Calculations on MgAl2Se4 (I-42m, No. 121) with r²SCAN+D3(BJ) yield a frequency of the lowest Γ-point optical mode (negative values denote imaginary frequencies) of 94.22 cm⁻¹, a mean phonon thermal conductivity κph at a temperature of 300 K of 12.89 W m-1 K-1, a lattice thermal conductivity perpendicular to the c axis at 300 K of 15.66 W m-1 K-1, a κL along the c axis at 300 K of 7.355 W m-1 K-1 and an isotropic average of the lattice thermal conductivity tensor at 300 K in the absence of isotopic disorder of 13.68 W m-1 K-1.